monoclinic niobia (space group C2/m, monoclinic); r²SCAN; lattice constant a 8.343 Å; lattice constant b 6.781 Å; density 3.629 g/cm³; mean distance to the nearest neighbour 1.852 Å; β of the conventional cell 128.4 °; vs experimental value: Nb2O5 (phase not stated): density = 4.55 g/cm³
tetragonal RuMoTi (space group P4/nmm, tetragonal); GGA-PBEsol; theoretical band gap 0.00 eV